[r²SCAN] Ba3FeWN5 (Cmc21): cell volume per atom = 18.8 Å^3/atom
[r2SCAN+rVV10] trigonal Sb2Si2Te15 (P-31m), no spin: cell volume per atom = 33.1 Å^3/atom
[r²SCAN] hexagonal W3Sc2N6 (P6_3/mmc): cell volume per atom = 11.0 Å^3/atom
[r2SCAN+rVV10] Ag4P3 (R32): cell volume per atom = 17.5 Å^3/atom
[r2SCAN+rVV10] rhombohedral NiSb2S4 (R-3m): cell volume per atom = 21.0 Å^3/atom
[r²SCAN] monoclinic MoSn3O6 (P2_1/c): cell volume per atom = 15.0 Å^3/atom
[r2SCAN+rVV10] monoclinic MoSiO5 (P2_1): cell volume per atom = 12.9 Å^3/atom
[r²SCAN] orthorhombic TiCeGe2 (Cmcm): cell volume per atom = 21.9 Å^3/atom
[r²SCAN] Li3Mn4CuP4 (P4/nmm): cell volume per atom = 15.9 Å^3/atom
[r²SCAN] triclinic Pr2Cd6O10 (P-1): cell volume per atom = 14.2 Å^3/atom
[r²SCAN] trigonal NbGe6 (P3): cell volume per atom = 21.5 Å^3/atom
[r2SCAN+rVV10] Al2TiTe5 (P-1): cell volume per atom = 32.1 Å^3/atom